amorphous SiO2 with a surface OH density of 4.1 nm⁻², band of the Si-O stretch of O bonded to Hf and Si (mixed with the Hf-O stretch of O bonded to Hf and Si; one mode per cell) at the reacting site before the step O-H* + O-HfI3* → (O)2HfI2* + HI (earlier: HfI4 binds at O-H and loses I as HI), 1.5 nm² cell by DFT (PBEsol) (remark: not checked against measurements; one small patch, and a learned potential made the glass; rough, from few k-points) -> infrared intensity (per cell, summed over both in-plane directions) 600 km/mol